crystal	space group	functional	result
ScSe<sub>3</sub>	P4/ncc	rev-vdW-DF2	interlayer sliding barrier 0.13 meV/Å²; interlayer slip barrier (harder-to-shear interface if there are two) 0.13 meV/Å²
2H-vanadium(IV) telluride	P6<sub>3</sub>/mmc	r2SCAN+rVV10	interlayer sliding barrier 2.13 meV/Å²; interlayer slip barrier (harder-to-shear interface if there are two) 2.13 meV/Å²
MoWSe<sub>4</sub>	Ama2	r2SCAN+rVV10	interlayer sliding barrier 0.25 meV/Å²; interlayer slip barrier (harder-to-shear interface if there are two) 0.25 meV/Å²
GaTeI	Pnma	r2SCAN+D4	interlayer sliding barrier 2.78 meV/Å²
3R-tantalum disulphide	R3m	r2SCAN+rVV10	interlayer sliding barrier 1.48 meV/Å²; interlayer slip barrier (harder-to-shear interface if there are two) 1.48 meV/Å²
Al<sub>2</sub>YbGeTe<sub>5</sub>	R3m	r2SCAN+D4	interlayer sliding barrier 1.44 meV/Å²; interlayer slip barrier (harder-to-shear interface if there are two) 1.44 meV/Å²
GaInSe<sub>3</sub>	P31c	r2SCAN+rVV10	interlayer sliding barrier 0.50 meV/Å²
Ta<sub>2</sub>MnF<sub>12</sub>	R-3	r2SCAN+U+rVV10	interlayer sliding barrier 1.45 meV/Å²; interlayer slip barrier (harder-to-shear interface if there are two) 1.45 meV/Å²